crystal  space group  case  experimental value  theory  remark  result
CsNa2Bi  Fm-3m  on the lattice of CsNa2Sb  -  HSE06  -  theoretical smallest valence-to-conduction band gap at the same k-point 0.711 eV; directional harmonic mean hole mass ⟨1/mh*⟩⁻¹ 0.152 m0
C12H10P2Te2  P1  at a pressure of 2 GPa  -  rVV10  -  directional harmonic mean hole mass ⟨1/mh*⟩⁻¹ 1.005 m0
GaAl3BAs5  R3m  ordered, space group R3m, 29% unlike pairs  -  PET-MAD-S 1.6+D3(BJ) (machine-learned potential)  -  V/N 20.8 Å3/atom
neptunium sulfide NpS  Fm-3m  under biaxial strain of +1.6% in the (001) plane  -  HSE12s  doubtful: the cells may be in different spin or electronic states, so their differences needn't come from the stated change  magnetic moment per atom 2.14 Bohr magnetons per atom
barium gold silver germanide Ba2AuAg3Ge4  P-4m2  -  -  r2SCAN  -  unit-cell parameter a 4.623 Å; lattice constant c 10.77 Å; crystallographic density Dx 7.830 g/cm^3; nearest-neighbor distance averaged over all atoms 2.849 Å; shortest Au–X distance (X in the first shell) 2.676 Å; largest Au–ligand distance in the first coordination shell 2.676 Å
K2Li4SbAs  Pmm2  under biaxial strain of +2.25% in the (001) plane  -  PBEsol  -  V/N 25.6 Å3/atom
CuInSi2O6  R3  +1% biaxial strain in the (0001) plane, other dimensions held  -  HSE06  doubtful  directional harmonic mean hole mass ⟨1/mh*⟩⁻¹ 3.613 m0
C8H6O4S2W  P-1  at 3 GPa  -  optB86b-vdW  -  directional harmonic mean hole mass ⟨1/mh*⟩⁻¹ 3.477 m0
L12 ZrIr3  -  -  -  PBEsol+SOC  -  mean density of states in a window of roughly ±0.2 eV centred on EF 0.695 states/eV per atom
MnPd3Zn4  P4/mmm  +2% biaxial strain in the (001) plane  -  LDA  -  mean density of states in a window of roughly ±0.2 eV centred on EF 0.405 states/eV per atom; spin polarization P close to the Fermi level -22.20 %; maximum local spin moment 3.071 Bohr magnetons
Ag-In compound AgIn5  I4/mcm  -  -  LDA  doubtful: it includes the strain energy of another functional's geometry  ΔHf 0.01 eV per atom
Nb2NiPt  P2/m  -0.75% biaxial strain in the (001) plane  -  r2SCAN  -  theoretical bandgap energy 0.00 eV
Co-Pt-Pd compound Co2PtPd8  C2/m  -  -  MACE-MPA-0 (machine-learned potential)  -  bulk modulus K 173 GPa
Rh-Cu-Ga compound Rh5CuGa4  P4/mmm  -  -  PET-OMat-S (machine-learned potential)  -  lowest zone-center optical phonon frequency (negative if imaginary) 53.35 1/cm
NaCl-type HgS  -  -  HgS (cinnabar, P3121): transverse speed of sound 1.27 km/s; HgS (phase not stated): Debye temperature 152 K (calorimetric, extrapolated to 0 K)  r2SCAN+D3(BJ)  -  shear sound speed (polycrystalline) 1.421 km s⁻¹; Debye temperature (elastic) 174.1 K
CdZnTe2  P-4m2  +1% uniaxial strain along [110]  -  GLLB-SC  -  theoretical smallest valence-to-conduction band gap at the same k-point 1.418 eV
scandium manganese iron carbide ScMnFe2C  P4/mmm  -  -  LDA  -  theoretical bandgap energy 0.00 eV
InAl4As4Sb  R3m  under biaxial strain of +1% in the (0001) plane  -  GFN1-xTB (tight binding)  -  V/N 23.4 Å3/atom
CSe2  P4_2/mnm  at a pressure of 2 GPa  -  HSE06+D3  -  ΔV/V0 -25.89 %
tungsten molybdenum sulfide W3MoS8  Imm2  at a pressure of 4 GPa  -  GFN1-xTB (tight binding)  -  directional harmonic mean hole mass ⟨1/mh*⟩⁻¹ 0.659 m0
Sr-Ru-Cu-Zn compound Sr2RuCuZn6  C2/m  under biaxial strain of +3% in the (001) plane  -  r2SCAN  -  mean density of states in a window of roughly ±0.2 eV centred on EF 0.381 states/eV per atom; strain-induced change in total energy 7.508 meV atom⁻¹; mean in-plane stress σ∥ (positive = tensile) 1.782 GPa
barium lanthanum manganese sulfide BaLaMn2S5  P4/mmm  -  -  MACE-MPA-0 (machine-learned potential)  -  shear modulus (VRH average) 18.53 GPa; Hill-averaged Young's modulus 50.16 GPa; C11 98.24 GPa; C12 72.22 GPa; C13 30.86 GPa; C33 73.16 GPa
niobium germanide Nb7Ge  I4/mmm  uniaxial [110] strain of +3%  -  r2SCAN  -  average Poisson strain -1.129 %
Co-Pt compound Co2Pt  P-3m1  -  -  PBEsol  doubtful  MCA energy (positive for easy-axis anisotropy) 0.001 meV atom⁻¹; magnetocrystalline anisotropy constant K (K > 0 for an easy axis) 0.016 MJ/m³